First-principles data

trigonal HfZr2Se4S2 in #164 by r2SCAN+rVV10 => average volume per atom 24.5 Å³ per atom
rhombohedral rubidium magnesium trifluoride (RbMgF3) in #148 by r2SCANh => average volume per atom 15.8 Å³ per atom
monoclinic Rb2PtSe5 in #11 by r2SCAN+rVV10 => average volume per atom 28.0 Å³ per atom
NaAlS2 in I4/mcm by HSEsol => average volume per atom 19.4 Å³ per atom
tetragonal FeBrF2 in #129 by r2SCAN+rVV10 => average volume per atom 19.2 Å³ per atom
rhombohedral phosphoryl nitride (PON) in #155 by DFT-r2SCAN => average volume per atom 14.1 Å³ per atom
orthorhombic MnFeNbO6 in #33 by r2SCAN+U => average volume per atom 11.6 Å³ per atom
monoclinic CsTlF3 in #12 by r2SCAN+rVV10 => average volume per atom 21.2 Å³ per atom